With RPBE on r²SCAN geometries, we obtain for a Ga dopant on a Ti site in titanium trialuminide in I4/mmm (element-rich limits at μ_i = μ_i(pure element) or where a vacancy formation energy reaches zero, other compounds neglected) (remark: not checked against measurements) an E_sol(Ga), Ti-rich, μ_Ga = E_bulk(Ga) of 2.31 eV and an E_sol(Ga), Al-rich, μ_Ga = E_bulk(Ga) of 0.75 eV.
With r2SCAN, we obtain for Mg at an interstitial site in cobalt disilicide in Fm-3m (remark: not checked against measurements) an E_sol(Mg) vs. bulk Mg of 1.40 eV.
With r²SCAN on r²SCAN+rVV10 geometries, we obtain for one CH4 molecule in amorphous hydrogenated silicon carbide (a-SiC:H) containing 42 at.% hydrogen (Si40C44H60 model) (lowest-energy solute site in one amorphous cell, centred 1.65 Å from the nearest atom of the solute-free host, minimum solute–host separation r(H–H) = 1.92 Å) (remark: not checked against measurements; the glass is a bond-switching model) an E_sol (vs. free gas, < 0 if bound) of 0.70 eV.
With RPBE on rescaled r²SCAN geometries, we obtain for Cl at an interstitial site in palladium in Fm-3m (lowest-energy site, Cl coordinated by 6 Pd, Cl from HCl with H2 released) (remark: not checked against measurements; run without spin, though r2SCAN would give the crystal moments) an E_sol (no ZPE) of 4.27 eV and a solution energy including r2SCAN zero-point energy of 4.29 eV.
With rev-vdW-DF2 on r²SCAN+rVV10 geometries, we obtain for one H2 molecule in Ta2O5 with an amorphous structure (most stable site in a single supercell, center 2.5 Å from the nearest unperturbed host atom, shortest guest–host distance d(H–O) = 2.18 Å) (remark: not checked against measurements; a learned potential made the glass) an E_sol (vs. free gas, < 0 if bound) of -0.03 eV.
With optB86b-vdW on r²SCAN geometries, we obtain for an Ir dopant on a Sc site in scandium trialuminide in Pm-3m (element-rich limits at μ_i = μ_i(pure element) or where a vacancy formation energy reaches zero, other compounds neglected) (remark: not checked against measurements) an E_sol(Ir), Al-rich, μ_Ir = E_bulk(Ir) of -0.52 eV and an E_sol(Ir), Sc-rich, μ_Ir = E_bulk(Ir) of 1.40 eV.
With PBEsol on r²SCAN geometries, we obtain for a single interstitial Ru atom in a-HfSiO4 (charge q = +1, E_F − E_VBM = E_g/2, mean of the per-cell minimum-energy sites) (remark: not checked against measurements; a learned potential made the glass; this method may prefer other sites) an insertion energy relative to bulk Ru of 3.94 eV and a solution energy relative to a free ruthenium atom of -3.83 eV.
With r2SCAN, we obtain for an extra Na atom in amorphous TeO2 (charge +1, Fermi level at mid-gap, mean over cells' lowest sites) (remark: not checked against measurements; a learned potential made the glass) an insertion energy relative to bulk Na of -2.36 eV and a solution energy relative to a free sodium atom of -3.44 eV.
With RPBE on r²SCAN geometries, we obtain for a single interstitial Ga atom in a-W2N (inserted into the largest voids, then relaxed, average over sites) (remark: not checked against measurements; a learned potential made the glass; the glass settled further at some sites) an insertion energy relative to bulk Ga of 0.48 eV.
Calculations on F at an interstitial site in iridium in Fm-3m (lowest-energy site, F coordinated by 4 Ir, relative to gas-phase F2) with r2SCAN (remark: not checked against measurements) yield an E_sol (no ZPE) of 4.06 eV and a solution energy E_sol including zero-point energy of 4.12 eV.
With r²SCAN on r²SCAN+rVV10 geometries, we obtain for one Cl2 molecule in organosilicate glass (SiCOH) with one methyl group to three Si (modelled as Si30C10O55H30) (at one cell's lowest site, centred 2.61 Å from the nearest atom of the undisturbed glass, closest contact Cl to H 2.73 Å) (remark: not checked against measurements; the glass is a bond-switching model) an E_sol (vs. free gas, < 0 if bound) of -0.17 eV.
With PBEsol on rescaled r²SCAN geometries, we obtain for B at a vacancy trap site in molybdenum in Im-3m (relative to the vacancy-free host, B adjacent to 13 Mo, B2H6 as B source and H2 as by-product) (remark: not checked against measurements) an E_sol (no ZPE) of 1.95 eV and a solution energy including r2SCAN zero-point energy of 1.55 eV.
Calculations on interstitial Zn in a-SiN:H with 20 at.% H (charge q = +2, E_F − E_VBM = E_g/2, mean of the per-cell minimum-energy sites) with HSE06 on r²SCAN geometries (remark: not checked against measurements; the glass is a bond-switching model; the guest binds to a flaw of the glass in some cells) yield a solution energy relative to a free zinc atom of 0.69 eV.
Calculations on a Ru dopant on an Al site in Ti2AlN in P63/mmc with optB86b-vdW on r²SCAN geometries (remark: not checked against measurements) yield a solution energy of Ru relative to bulk Ru and bulk Al of 0.64 eV.
With RPBE on rescaled r²SCAN geometries, we obtain for the bound Cl–vacancy pair, with the vacancy on the Al site, in Ru2Al3 in I4/mmm (most favorable of the nonequivalent Al sites, Cl surrounded by 4 Ru and 5 Al, counting the cost of creating the vacancy, chemical potentials of Cl from gaseous Cl2 and of Al from its elemental phase) (remark: not checked against measurements) an E_sol (no ZPE) of 3.05 eV and a solution energy including r2SCAN zero-point energy of 3.09 eV.
With rev-vdW-DF2 on r²SCAN+rVV10 geometries, we obtain for one N2 molecule in amorphous SiOCN (hydrogen content 11 at.%, cell composition Si40O40N18C10H14) (most stable site in a single supercell, center 2.8 Å from the nearest unperturbed host atom, shortest guest–host distance d(N–H) = 2.56 Å) (remark: not checked against measurements; the glass is a bond-switching model; for the intact gas, which may also react with the glass) an E_sol (vs. free gas, < 0 if bound) of -0.28 eV.